ωB97M-V//ωB97X-D3(BJ) run on gaseous MnBr(CO)5, name: bromopentacarbonylmanganese finished: contribution of manganese 3d atomic orbitals to the molecular orbital holding the excess electron in the relaxed anion = 37 %, contribution of carbon 2p atomic orbitals to the molecular orbital holding the excess electron in the relaxed anion = 22 %, contribution of bromine 4p atomic orbitals to the molecular orbital holding the excess electron in the relaxed anion = 20 %, contribution of oxygen 2p atomic orbitals to the molecular orbital holding the excess electron in the relaxed anion = 11 %, contribution of carbon 2s atomic orbitals to the molecular orbital holding the excess electron in the relaxed anion = 6 %, share of the attached electron's orbital in the relaxed anion not accounted for by the isolated atoms' occupied shells = 4 %